Computed values

compound, case, method, remark, result
Ir(CH2CHCHCH2)Cp adsorbed on Ir(111) precovered with 7.4 O per nm², 1.61 nm² surface supercell, RPBE//rev-vdW-DF2, the same calculation in rev-vdW-DF2 missed its lab check on clean surfaces, formation energy (against Ir(CH2CHCHCH2)Cp(g)) 0.41 eV; change in E_ads with respect to the pristine surface (positive = less strongly bound) 0.07 eV
Al(CH3CH(CH2)CH3)Cl adsorbed on Al-terminated D023-ZrAl3(110), -, optB88-vdW//rev-vdW-DF2, the same calculation in rev-vdW-DF2 missed its lab check, "E_f (vs. Al(s), CH4(g), HCl(g), H2(g)) -0.06 eV"
Al(C2H5) adsorbed on the Al/Ru-terminated RuAl(110) surface, -, rev-vdW-DF2, this method missed its lab check, "formation energy with Al(s), CH4(g) and H2(g) as reference states -0.21 eV"
F_O defect in amorphous InGaZnO4, "O site with Ga–O = 1.83 Å and Zn–O = 1.93, 1.96 Å before defect formation, EF = E_CBM, chemical potentials from ½F2 and ½O2", HSE06 (relaxed in HSE06), a learned potential made the glass; not checked against measurements; one site in one model; includes a lasting rearrangement of the glass, defect formation energy E^f[X^q] for q = +1 -1.34 eV
CHCHCCHCCH adsorbed on Rh(100), -, rev-vdW-DF2, this method missed its lab check, ΔE_form (ref. CH4(g) and H2(g)) 4.99 eV
C on Si's site near the interface of nitrided SiO2 on the polar faces of 4H-SiC, "1.1 Å into the 4H-SiC from interface 2, the C face, (000-1), of 4H-SiC against nitrided SiO2, at a site bonded to 2 C + 2 N, Fermi level at the VBM of 4H-SiC, against graphite and Si", HSE, one site in one model; includes a wider rearrangement of the stack; its rebonding leaves an atom further out short of a bond; not converged with the cell's size; not checked against measurements, E^f (q = +2) 3.07 eV
SiN(C(CH3)(NCH3))(CH3) adsorbed on Co/Si-terminated CoSi2(110), -, RPBE//rev-vdW-DF2, the same calculation in rev-vdW-DF2 missed its lab check, "E_f (vs. CH4(g), NH3(g), SiH4(g), H2(g)) 4.19 eV"
c-C(O)CH2CH2CHCHCH2CH2CH/Pt(111), -, optB88-vdW//rev-vdW-DF2, the same calculation in rev-vdW-DF2 missed its lab check, "ΔE_form with H2O, CH4 and H2 gases as the energy reference 6.82 eV"